Crystal; Symmetry; Theory; Remark; Mean electron mass [m_e]
Al2GaN2P; P2_1; DFT (LDA); doubtful; 0.41
CdCsSbCl6; P312; DFT-PBEsol; doubtful; 1.17